1. a shorted capacitor of wurtzite Al0.75Y0.25N (0001) between Zr-ended ZrN(111) electrodes, 8 cation planes thick, ordered alloy with zigzag chains of the rarer cation, rock-salt ZrN strained to fit the film, abrupt single-domain model, planes counted from the interface that the polarization points away from: r2SCAN+rVV10 (remark: not checked against measurements) out-of-plane polar cation–anion displacement in cation layer 7 0.62 Å, out-of-plane polar cation–anion displacement in cation layer 8 0.60 Å
2. GaAl3P4 (P-43m), interstitial W, an ordered alloy: r2SCAN with HSE06 band edges (remark: a lower state may be missing; spin-orbit coupling matters here, and is left out; less sure for a partly filled d or f shell; a charge may not be stable; an unsure finite-size correction) charge-state transition level (2+/3+) referenced to the VBM 0.13 eV, charge-state transition level (2+/3+) under the CBM 2.18 eV
3. bare Ti(0001), ordered monolayer of the amine C18H39N (R-NH2 → RNH2*, R = octadecyl), 4.49 molecules per nm², 1 per cell: optB88-vdW on rev-vdW-DF2 geometries (remark: not checked against measurements; r2SCAN+rVV10's magnetism here may be an artefact; noisy by about 0.05 eV) bare-substrate work function 4.59 eV
4. amorphous In2O3, O atom (bonded to 3 In; 3.45 Å from the defect) at an O vacancy (charge +2; the missing O was bonded to 4 In; nearest metals In at 2.1 Å, In at 2.1 Å, In at 2.6 Å, In at 3.0 Å and In at 3.5 Å): LAK on r2SCAN geometries (remark: such values missed their lab check; a learned potential made the glass) C_Q(¹⁷O) 5.08 MHz
5. Mg substituting for Co at the coincidence interface of Si-terminated CoSi2(111) with two sheets of graphene, one solute atom per 1.10 nm², matched at 3:7 surface cells, rotated by 10.9°, graphene strained by 0.1% and 0.1%: r2SCAN+rVV10 (remark: not checked against measurements; an idealized interface, with no sites tried inside the graphene; the solute relaxes over 1 Å off that site) segregation energy from its most stable form, off the lattice sites beside an empty Co site, in bulk CoSi2 (negative if bound) (most stable site) -3.05 eV
6. adsorbate-free Co(0001), W atom (bonded to 5 Cl, and to 4 Co of the surface) of intact adsorbed WCl5, adsorbed at a surface density of 1.19 × 10¹⁴ per cm²: PBEsol ΔSCF on r2SCAN+rVV10 geometries (remark: not checked against measurements; about the mean of a spin-split line; less sure for a transition metal in a compound) E$_B$(W 4f7/2) + Φ(adsorbate-free surface) − E$_B$(W 4f7/2 of W bonded to 6 F in gas-phase WF$_6$) -7.90 eV
7. monoclinic ZrO$_2$($\bar{1}$11) hydroxylated to 4.5 bridged OH groups/nm², surface O atom (bonded to 2 Zr; accepting an H bond from N; 0.4 Å below the adsorbate-free surface's top heavy atom) beside reacted Ta(NMe2)5 (turned into C10H31N5Ta (with H from the slab, on O)), adsorbed at a surface density of 0.75 × 10¹⁴ per cm²: r2SCAN+rVV10 (remark: other products may be lower) d$_{min}$(O–Zr) 1.99 Å, d$_{max}$(O–Zr) 2.04 Å, H···A hydrogen-bond length (accepted from N) 1.74 Å
8. Mn at the Σ5 CSL twist boundary on the (001) plane of fcc Cu, on Cu sites, solute coverage 1.56 atoms/nm²: r2SCAN + Landauer transport (remark: this method missed its lab check on pure metals' clean boundaries; what a magnetic solute adds depends strongly on the functional; may not be converged) segregation-induced change in GB specific resistance 0.038 fΩ m², RA 0.196 fΩ m², 1 − T̄ (T̄ = mean electron transmission probability) 17.8 %, conductance per area from the Landauer formula 0.9097 ×10¹⁵ S/m²
9. HfOF$_2$ (amorphous), reaction Hf* + 4 F* + 3 SiH4(g) → Hf vacancy + HfH3F(g) + 3 SiH3F(g) at a top Hf atom (originally bonded to 6 F), 1.39 nm² supercell: ωB97M-V//r2SCAN+rVV10 (remark: r2SCAN+rVV10 missed its lab check on which materials etch; one site of one small amorphous model) energy of the overall reaction per atom removed 6.29 eV
10. O vacancy near the Al$_2$O$_3$/As-terminated In$_{0.5}$Ga$_{0.5}$As(001) interface, 1.8 Å from the upper As-terminated (001) face of In$_{0.5}$Ga$_{0.5}$As, interface 1, into amorphous Al$_2$O$_3$, 4 Al bonded: HISS (remark: one site in one model; the same calculation in HSE06 missed its lab check) effective correlation energy U (negative for negative-U behavior), charge state -1 -0.39 eV
11. one Hf atom on free-standing monolayer 1H-TaS2 with O in place of one S of the upper face, at the transition state for passing through: rev-vdW-DF2 nearest-neighbor Hf–Ta distance 3.09 Å, deformation energy of the sheet 6.56 eV
12. bare (100) facet of MgO, ligand transfer O* + MoF6 → O-MoF5* + F*, which hands F to a top Mg atom (originally bonded to 5 O), 1.41 nm² supercell: transition-state theory on rev-vdW-DF2//r2SCAN+rVV10 (remark: not checked against measurements; a higher saddle may lie on the way; a lower path may exist; the path was followed in a higher electronic state) log10 of the surface reaction rate constant in s⁻¹ at 150 °C, from the adsorbed state -2.0, log10 of the surface reaction rate constant in s⁻¹ at 250 °C, from the adsorbed state 1.1, log10 of the surface reaction rate constant in s⁻¹ at 350 °C, from the adsorbed state 3.3
13. added Hf atom in a-InGaZnO$_4$, E$_F$ at midgap: PBEsol on r2SCAN geometries (remark: not checked against measurements; a learned potential made the glass; the cell was lower at charge +3, which isn't counted) most stable charge state 4 e
14. Si$_3$N$_4$ on (001)-oriented Si, N atom (bonded to 3 Si at 1.67 to 1.73 Å; 4.3 Å from the defect's centre; 3.7 Å into the amorphous Si3N4 from the other interface) at interstitial H (charge -1; 4.6 Å into the amorphous Si3N4 from the interface) in a stack: HSE06 ΔSCF (remark: atoms' shifts narrowly missed their lab check; one small model of the interface) E$_B$(N 1s, with defect) − E$_B$(N 1s, same atom without defect) -0.16 eV
15. charge-compensated Ga/Sc co-doped polar orthorhombic Hf$_{0.5}$Zr$_{0.5}$O$_2$ (Pca2_1) with Ga on 3.12% and Sc on 3.12% of cation sites and vacancies on 1.56% of O sites, unstressed, one Hf$_{15}$Zr$_{15}$GaScO$_{63}$ special quasi-random structure, single-domain, long axis labelled 1, positive 3 along the polarization relative to the fluorite parent phase: r2SCAN+rVV10 (remark: not checked against measurements) piezoelectric constant e$_{33}$ -1.29 C m⁻², piezoelectric constant e$_{31}$ -1.39 C m⁻², piezoelectric constant e$_{32}$ -1.48 C m⁻², piezoelectric constant e$_{15}$ -0.20 C m⁻², piezoelectric constant e$_{24}$ 0.73 C m⁻²
16. gas-phase conversion of PtCl2(CO)2 to Pt(CH3CH2O)Cl(CO)2 via protonolysis by CH3CH2OH with release of HCl: CCSD(T)//ωB97X-D3(BJ) (remark: the same calculation in ωB97M-V missed its lab check on activation energies; its basis overbinds saddles with such heavy atoms, so the barrier is probably too low) Δ‡H at 298 K (singlet PES, referenced to separated reactants) 93.4 kJ mol⁻¹
17. a-InGaZnO$_4$ (6.9 OH/nm²), N atom (bonded to 2 C and Si, and to Ga of the surface) of intact adsorbed SiH2(NEt2)2, adsorbed at a surface density of 0.43 × 10¹⁴ per cm²: r2SCAN+rVV10 (remark: one small patch, and a learned potential made the glass; the surface is metastable, as it has a lower form; at best metastable, as a reacted form is lower; a bond of the surface opens) interatomic distance between bonded N and C atoms 1.50 Å, interatomic distance between bonded N and Si atoms 1.99 Å, distance from adsorbate N to the bonded surface Ga atom 1.99 Å, Δz above the uppermost heavy atom of the adsorbate-free surface 0.9 Å
18. a-SiO$_2$ (4.1 OH/nm²), surface O atom (bonded to Si, and to Mo of the adsorbate; 0.5 Å below the adsorbate-free surface's top heavy atom; one of 2 alike) beside the adsorbed product of the step O-H* + (O)2MoCl3* → (O)3MoCl2* + HCl (earlier: MoCl5 binds at O-H and loses Cl as HCl, then the grafted group loses Cl as HCl to another O-H), adsorbed at a surface density of 0.69 × 10¹⁴ per cm²: r2SCAN+rVV10 (remark: one small patch, and a learned potential made the glass; the surface is metastable, as it has a lower form; the product may have lower forms) interatomic distance between bonded O and Si atoms 1.67 Å, r(O_surf–Mo_ads) 1.87 Å
19. O-substituted BAs (F-43m, As-site dopant fraction 3.12%, dopant concentration 1.1×10²¹ cm⁻³), neutral dopants in a periodic supercell, undoped r2SCAN lattice parameters, C$_{2v}$ site symmetry, without SOC: TASK on r2SCAN geometries (remark: not checked against measurements; another form is close in energy, and other methods may prefer it; other states lie between the host-like edges) calculated ΔE$_g$ on doping (host-like band edges) 0.176 eV
20. Si$_{0.5}$Ge$_{0.5}$(100)(2×1) surface with one chlorine atom bonded to each end of every dimer, reacted MoO2Cl2 (turned into Cl3MoO2 (with Cl from the slab, on Si)), adsorbed at a surface density of 0.82 × 10¹⁴ per cm²: r2SCAN on r2SCAN+rVV10 geometries (remark: one random arrangement of the alloy; other products may be lower) ΔE$_{vac}$ relative to the adsorbate-free surface 0.03 eV
21. adsorbed SiHI$_2$ on the Ni-terminated δ-phase Ni$_2$Si(100) slab (lattice parameters b < a < c) with a preadsorbed PF$_3$ coverage of 2.9 nm⁻², supercell area of 1.05 nm²: RPBE//rev-vdW-DF2 (remark: the same calculation in rev-vdW-DF2 missed its lab check on clean surfaces; the layer rearranges into a higher form than its reference, and a lower one may exist; an adsorbed state may be short-lived) change in E$_{ads}$ with respect to the pristine surface (positive = less strongly bound) 0.94 eV
22. silicon-I, interstitial Co atom adjacent to substitutional In, charge 0, spin 1, about C3v symmetry, nucleus: Si with 4 Si at 2.34 to 2.37 Å, 4.53 Å from the atom with the most spin, mean of 6 alike: r2SCAN on HSE06 geometries Voronoi spin population of the atom 0.010 electrons
23. CoSi$_2$(111) (bare, Si-Co-Si termination), C atom (in C2H6N; bonded to 3 H and N; one of 2 alike) of reacted Ta(NMe2)5 (split into C8H24N4Ta (on Co and Si) and C2H6N (on Si)), adsorbed at a surface density of 0.91 × 10¹⁴ per cm²: PBEsol ΔSCF on r2SCAN+rVV10 geometries (remark: not checked against measurements; other products may be lower) C 1s BE shift (adsorbate-free surface WF added, ref. C bonded to 3 H and N in PDMAT gas) -0.21 eV
24. cobalt aluminide (CoAl) (Pm$\bar{3}$m), isolated [110] nanowire with a diameter of 1.91 nm, made, longitudinal transport at 300 K, one 102-atom Al$_{51}$Co$_{51}$ unit per period: PBEsol (remark: not checked against measurements; the k-mesh may miscount a channel) G$_{ball}$ 12.1 G₀, G$_{ballistic}$/A 0.327 ×10¹⁵ S/m², ballistic conductance per unit area normalised by its bulk value 0.749, conductivity ratio σ/σ$_{bulk}$ assuming equal, constant relaxation times 0.297, majority-spin fraction of the ballistic conductance 50 %